Simulation summary

Mg2MoO4 (P4122) | r2SCAN+U | effective mass of conduction electrons within the a–b plane 2.3 m₀ | effective mass of electrons along the crystallographic c axis 4.9 m₀